With r2SCAN with HSE06 band edges, we obtain for a cobalt substitutional on magnesium in wolframite-type magnesium molybdate (remark: further charges may be stable) a PL band width W(300 K) for electron capture by the +1 state of 0.55 eV.